Computed values

HISS predicts that an As dangling bond, one As, one Ga and one In backbond, near the Al$_2$O$_3$/In$_{0.5}$Ga$_{0.5}$As(001) interface with As-terminated In$_{0.5}$Ga$_{0.5}$As (1.4 Å into the In0.5Ga0.5As from interface 2, the lower As-terminated (001) face of In0.5Ga0.5As against Al2O3, total charge 0, reaction: As-H → bare As + H in a nearby bond) (remark: one path at one site in one model; the bonds that change differ from those named; the reactants have a lower arrangement; not checked against measurements) has an energy of the initial state relative to the neutral passivated site alone of 0.36 eV.